Simulation summary

DFT (r2SCAN) run on Hf2PdO6 in Pnma, orthorhombic finished: formation energy = -2.65 eV per atom
r2SCAN+rVV10 run on TaScO3S in P-1, triclinic finished: calculated density = 6.35 g/cm3, decomposition energy (negative if stable) = 62 meV per atom, atomization energy per atom = 7.00 eV per atom
DFT (r2SCAN) run on Ni4Co5C in Immm, orthorhombic finished: largest local moment = 2.04 μ_B, magnetization = 1.20 T, absolute spin polarisation at the Fermi level = 54 %, energy of the lowest non-ferromagnetic order relative to the ferromagnetic state = 106.9 meV per magnetic atom
DFT (r2SCAN) run on GaCoGe2 in P3m1, trigonal finished: formation energy = -0.04 eV per atom